Calculated properties

| compound | functional | remark | σ of the lowest single-step Ea over void-adjacent sites (H2 → M–H + O–H, q = 0) [eV] | σ of the lowest single-hop migration energy Em of H2 over void-adjacent sites (q = 0) [eV] |
|---|---|---|---|---|
| an interstitial H2 molecule in amorphous Ga-Zn oxide (Ga:Zn = 1:2) | HISS | a learned potential made the glass; not checked against measurements | 0.21 | 0.33 |